Simulation summary

Calculations on the Sr4Sb2O(100) surface (I4mm) (film 4.9 angstroms in thickness) with DFT-HSE06 yield a theoretical band gap Eg of 1.2 eV. Calculations on the MgLiCsS2(100) surface (I-4m2) (film 8.3 angstroms in thickness) with r²SCAN+D4 yield an electron affinity χ of 1.7 eV.